Formula & Space group & Case & Method & Remark & Result \\
\hline
tetragonal ZrTaPtZn & P4mm, #99 & - & rSCAN & - & DOS near E_F (about ±0.2 eV) 0.853 states/eV per atom; ⟨v_F⟩ 4.097 10⁵ m/s \\
hexagonal LaRu3Si2 & P6/mmm, #191 & ε_biax = -2.4% in the (0001) plane, all other strains zero & LAK & - & DOS near E_F (about ±0.2 eV) 0.780 states/eV per atom \\
rock-salt ZrN & Fm-3m & +2.25% uniaxial strain along [001] & GGA-PBEsol & - & DOS near E_F (about ±0.2 eV) 0.335 states/eV per atom; ⟨v_F⟩ 10.02 10⁵ m/s; strain energy 9.136 meV/atom; uniaxial stress σ (positive in tension) 10.75 GPa \\
trigonal Ta2CN & P3m1, #156 & (0001) plane strained biaxially by -2% & GGA-PBE & - & DOS near E_F (about ±0.2 eV) 0.567 states/eV per atom; ⟨v_F⟩ 3.597 10⁵ m/s; strain energy 9.389 meV/atom; average in-plane stress (tensile positive) -5.693 GPa \\
B2 CoFe & Pm-3m & - & GGA-PBE & doubtful & DOS near E_F (about ±0.2 eV) 0.724 states/eV per atom; ⟨v_F⟩ 3.818 10⁵ m/s \\
orthorhombic BaVO2S & Pmm2, #25 & uniaxial strain ε = +2.25% along [010] & GGA-PBEsol & - & DOS near E_F (about ±0.2 eV) 0.453 states/eV per atom; spin polarization P close to the Fermi level 78.82 %; largest atomic spin magnetic moment 0.721 μ_B \\
tetragonal Hf4ZrN5 & I4/mmm, #139 & (001) plane strained biaxially by -1% & GGA-PBEsol & - & DOS near E_F (about ±0.2 eV) 0.297 states/eV per atom; strain energy 5.162 meV/atom; average in-plane stress (tensile positive) -7.392 GPa \\
Mg3Na2P2S & P4/mmm & -1.6% biaxial strain in the (001) plane & GGA-PBEsol & - & DOS near E_F (about ±0.2 eV) 0.188 states/eV per atom; strain energy 4.166 meV/atom; average in-plane stress (tensile positive) -2.141 GPa \\
orthorhombic IrMoO5 & Amm2, #38 & ε_biax = +2.4% in the (001) plane, all other strains zero & rSCAN & - & DOS near E_F (about ±0.2 eV) 0.278 states/eV per atom \\
monoclinic Ni2CuAl5 & Pm, #6 & - & GGA-PBE & - & DOS near E_F (about ±0.2 eV) 0.359 states/eV per atom \\
trigonal TiMoC & P3m1, #156 & - & LDA & - & DOS near E_F (about ±0.2 eV) 0.646 states/eV per atom; ⟨v_F⟩ 2.084 10⁵ m/s \\
trigonal MnZnSe2 & P-3m1, #164 & - & GGA-PBEsol & - & DOS near E_F (about ±0.2 eV) 0.332 states/eV per atom; ⟨v_F⟩ 3.303 10⁵ m/s; spin polarization P close to the Fermi level 7.60 %; largest atomic spin magnetic moment 4.055 μ_B \\
rhombohedral Hf4WC5 & R-3m, #166 & uniaxial strain ε = +1.6% along [0001] & r²SCAN & - & DOS near E_F (about ±0.2 eV) 0.169 states/eV per atom \\
trigonal ZrPt2Se6 & P-3m1, #164 & (0001) plane strained biaxially by +2.4% & LDA & - & DOS near E_F (about ±0.2 eV) 0.196 states/eV per atom \\
hexagonal Mg2PtSi & P63/mmc, #194 & - & GGA-PBEsol & - & DOS near E_F (about ±0.2 eV) 0.239 states/eV per atom \\
cubic Li3Ga & Fm-3m, #225 & - & r²SCAN & - & DOS near E_F (about ±0.2 eV) 0.373 states/eV per atom \\
Mn3IrAl3Sn & P-6m2 & -1.6% biaxial strain in the (0001) plane & LDA & doubtful & DOS near E_F (about ±0.2 eV) 0.752 states/eV per atom; spin polarization P close to the Fermi level 29.50 % \\
FeBr2 & - & sheet, biaxial strain ε_∥ = +1% & GGA-PBEsol & - & DOS near E_F (about ±0.2 eV) 0.894 states/eV per atom; spin polarization P close to the Fermi level -100 %; largest atomic spin magnetic moment 3.456 μ_B; strain energy 1.121 meV/atom; average in-plane stress (tensile positive) 0.488 N/m \\
monoclinic AgAl5 & C2/m, #12 & - & GGA-PBE & - & DOS near E_F (about ±0.2 eV) 0.343 states/eV per atom \\
CoAg2Cu & P2/m & -0.8% biaxial strain in the (010) plane & optB88-vdW & - & DOS near E_F (about ±0.2 eV) 0.910 states/eV per atom; ⟨v_F⟩ 2.903 10⁵ m/s; spin polarization P close to the Fermi level -67.06 %; largest atomic spin magnetic moment 1.468 μ_B \\
orthorhombic Nb3Mo2CN4 & Amm2, #38 & (001) plane strained biaxially by +0.75% & GGA-PBE & - & DOS near E_F (about ±0.2 eV) 0.218 states/eV per atom; strain energy 2.654 meV/atom; average in-plane stress (tensile positive) 5.497 GPa \\
hexagonal BaLi2 & P6/mmm, #191 & using the BaAu2 cell parameters & PBE+D3(BJ) & - & DOS near E_F (about ±0.2 eV) 0.747 states/eV per atom; ⟨v_F⟩ 3.850 10⁵ m/s \\
cubic NiSi2 & Fm-3m, #225 & ε_biax = +2% in the (001) plane, all other strains zero & PW91 & - & DOS near E_F (about ±0.2 eV) 0.307 states/eV per atom; ⟨v_F⟩ 6.921 10⁵ m/s \\
monoclinic Pd3Co3Si2Ge & Pm, #6 & - & LDA & - & DOS near E_F (about ±0.2 eV) 0.852 states/eV per atom; spin polarization P close to the Fermi level -35.97 %; largest atomic spin magnetic moment 0.838 μ_B \\